compound, space group, case, method, remark, result
Co1 Pd3 Si8, "Cmmm, no. 65", -, PBE, -, electronic DOS in a window of about ±0.4 eV centered on the Fermi energy 0.272 states/eV per atom
WS3, P6/mmm, -, GFN1-xTB (tight binding), -, electronic DOS in a window of about ±0.4 eV centered on the Fermi energy 0.304 states/eV per atom; total energy with respect to the P4/nmm structure 25.17 meV atom⁻¹
Al1 C4 Hf6 Si1, "P-6m2, no. 187", -, LDA, -, electronic DOS in a window of about ±0.4 eV centered on the Fermi energy 0.267 states/eV per atom
S5 Se3 Ta1 W3, "P3m1, no. 156", in the unit cell of W3VS5Se3, r2SCAN, -, electronic DOS in a window of about ±0.4 eV centered on the Fermi energy 0.212 states/eV per atom
S1 Sn1 Te1, "P3m1, no. 156", uniaxial strain ε = +1% along [0001], r2SCAN, -, electronic DOS in a window of about ±0.4 eV centered on the Fermi energy 0.263 states/eV per atom
Ti2TaCo3, Cm, -, WC, -, electronic DOS in a window of about ±0.4 eV centered on the Fermi energy 0.993 states/eV per atom
Fe5Pt2Ni4Ag, Pmm2, +0.75% shear strain between [010] and [001], PBEsol, -, electronic DOS in a window of about ±0.4 eV centered on the Fermi energy 0.862 states/eV per atom; spin polarization near the Fermi level -46.49 %; largest local magnetic moment (spin contribution) 2.798 μB; strain energy 0.300 meV atom⁻¹; shear stress τ 1.037 GPa
Co4 Ru1 Si10, "R-3m, no. 166", uniaxial strain ε = -1.5% along [0001], LAK, -, electronic DOS in a window of about ±0.4 eV centered on the Fermi energy 0.353 states/eV per atom
Cr2 N7 Ti5, "C2/m, no. 12", ordered C2/m structure with 33% unlike-atom pairs, PBEsol, -, electronic DOS in a window of about ±0.4 eV centered on the Fermi energy 0.461 states/eV per atom; spin polarization near the Fermi level 2.73 %; largest local magnetic moment (spin contribution) 1.999 μB; ΔE relative to the C2/m ordered structure (38% unlike pairs) -2.012 meV atom⁻¹
Nb4S3Se5, P3m1, "+3% biaxial strain in the (0001) plane, other dimensions held", PBE+D3(BJ), "doubtful: the average over energy may be far from the value at the Fermi level itself, and can even change the other way", electronic DOS in a window of about ±0.4 eV centered on the Fermi energy 0.738 states/eV per atom
Ge3 Ni5, "C2/c, no. 15", -, PBEsol, -, electronic DOS in a window of about ±0.4 eV centered on the Fermi energy 0.526 states/eV per atom
Be2NiZnAl2, Pm, -, rSCAN, -, electronic DOS in a window of about ±0.4 eV centered on the Fermi energy 0.306 states/eV per atom
TiGeSi, P2, at 8 GPa, SCAN, doubtful, electronic DOS in a window of about ±0.4 eV centered on the Fermi energy 0.331 states/eV per atom
Ag5 Au4 Sn3, "P3m1, no. 156", "biaxial ε∥ = -2.4%, (0001) plane", PBEsol, -, electronic DOS in a window of about ±0.4 eV centered on the Fermi energy 0.238 states/eV per atom; avg. in-plane stress (+ = tension) -4.167 GPa
Mo2 Se8 Sn1 Ti1, "C2/m, no. 12", -, r2SCAN+SOC, -, electronic DOS in a window of about ±0.4 eV centered on the Fermi energy 0.469 states/eV per atom
Cu2 Ni1 Se3, "P-6m2, no. 187", P = 6 GPa, PBE, doubtful, electronic DOS in a window of about ±0.4 eV centered on the Fermi energy 0.624 states/eV per atom; spin polarization near the Fermi level -11.26 %
N6 Ti2 W3 Zr1, "P3m1, no. 156", -, rev-vdW-DF2, -, electronic DOS in a window of about ±0.4 eV centered on the Fermi energy 0.403 states/eV per atom
W3PtS2Se6, P3m1, -, r2SCAN, -, electronic DOS in a window of about ±0.4 eV centered on the Fermi energy 0.216 states/eV per atom
Hf1 Nb1 O8 Ti2, "C222, no. 21", -, PBEsol, "doubtful: the average over energy may be far from the value at the Fermi level itself, and can even change the other way", electronic DOS in a window of about ±0.4 eV centered on the Fermi energy 0.348 states/eV per atom; spin polarization near the Fermi level 25.31 %
Se2 Ti1, "Pa-3, no. 205", P = 2 GPa, r2SCAN, -, electronic DOS in a window of about ±0.4 eV centered on the Fermi energy 0.573 states/eV per atom
W2MoSe9, Cmmm, -, PBEsol, -, electronic DOS in a window of about ±0.4 eV centered on the Fermi energy 0.777 states/eV per atom
Ni1 Pd4 Pt3 Si8, "Pm, no. 6", P = 9 GPa, LDA, -, electronic DOS in a window of about ±0.4 eV centered on the Fermi energy 0.247 states/eV per atom
Si3 Ti2 Zr3, "P63/mcm, no. 193", -, PBEsol, -, electronic DOS in a window of about ±0.4 eV centered on the Fermi energy 0.581 states/eV per atom
N3 Nb1 Ta1 Zr1, "Amm2, no. 38", uniaxial strain ε = -1.5% along [100], PBEsol, -, electronic DOS in a window of about ±0.4 eV centered on the Fermi energy 0.322 states/eV per atom; strain energy 4.297 meV atom⁻¹; uniaxial stress (tension positive) -8.049 GPa